Computed values

Within HSE06 with spin–orbit coupling, AuAsSe (#29) is found to have a Seebeck coefficient along a at zero doping and T = 600 K of 156 μV K⁻¹, a Seebeck coefficient along a at zero doping and T = 900 K of 160 μV K⁻¹, a thermopower S (undoped, b direction, 600 K) of -182 μV K⁻¹, a thermopower S (undoped, b direction, 900 K) of -192 μV K⁻¹, a Seebeck coefficient along c at zero doping and T = 600 K of -313 μV K⁻¹ and a Seebeck coefficient along c at zero doping and T = 900 K of -210 μV K⁻¹.
Mg₂PSe (#160) was studied in r²SCAN, where its rms atomic displacement of magnesium per Cartesian direction at 298 K equals 0.107 Å, its rms atomic displacement of phosphorus per Cartesian direction at 298 K equals 0.094 Å and its rms atomic displacement of selenium per Cartesian direction at 298 K equals 0.095 Å.
B2AsP (I-42d) was studied in HSE06 with spin–orbit coupling, where its intrinsic Seebeck coefficient at 900 K equals -92 μV K⁻¹.
Holes in Si(PO₄)(OH) (#15) was studied in r2SCAN with spin–orbit coupling, where its thermoelectric power (TEP) at 900 K with doping of 1e+18 per cubic centimetre equals 797 μV K⁻¹, its thermoelectric power (TEP) at 900 K with doping of 1e+19 per cubic centimetre equals 599 μV K⁻¹, its thermoelectric power (TEP) at 900 K with doping of 1e+20 per cubic centimetre equals 401 μV K⁻¹ and its thermoelectric power (TEP) at 900 K with doping of 1e+21 per cubic centimetre equals 207 μV K⁻¹.
Within r2SCAN with spin–orbit coupling, LiSr2Si3 (Fddd) (remark: The undoped crystal's own electrons and holes change the coefficient by 10 μV/K or more up to 10²⁰ per cm³ at 300 K, up to 10²⁰ at 600 K and up to 10²¹ at 900 K, and the second set's often at heavier doping and lower temperature too. Those values, of which some even have their sign reversed, hang on the gap, and on giving electrons and holes the same relaxation time. r2SCAN usually makes a gap too narrow. HSE06 gives these bands no gap) is found to have a S (undoped, τ ∝ 1/DOS, 300 K) of 14 μV K⁻¹, a S (undoped, τ ∝ 1/DOS, 600 K) of 8 μV K⁻¹ and a S (undoped, τ ∝ 1/DOS, 900 K) of 7 μV K⁻¹.
Within HSE06 with spin–orbit coupling, holes in YCuPb (#186) is found to have a thermoelectric power (TEP) at 900 K with doping of 1e+18 per cubic centimetre of -34 μV K⁻¹, a thermoelectric power (TEP) at 900 K with doping of 1e+19 per cubic centimetre of -34 μV K⁻¹, a thermoelectric power (TEP) at 900 K with doping of 1e+20 per cubic centimetre of -32 μV K⁻¹ and a thermoelectric power (TEP) at 900 K with doping of 1e+21 per cubic centimetre of 16 μV K⁻¹.
Mn(N₂H₅)₂(SO₄)₂ (manganese hydrazinium sulfate) (#2) was studied in r2SCAN+U+rVV10, where its rms atomic displacement of manganese per Cartesian direction at 0 K equals 0.049 Å, its rms atomic displacement of nitrogen per Cartesian direction at 0 K equals 0.066 Å, its rms atomic displacement of hydrogen per Cartesian direction at 0 K equals 0.136 Å, its rms atomic displacement of sulfur per Cartesian direction at 0 K equals 0.046 Å and its rms atomic displacement of oxygen per Cartesian direction at 0 K equals 0.067 Å.
HfNiCuSi₂ (#119) was studied in r²SCAN, where its room-temperature resistivity equals 12.0 μΩ·cm.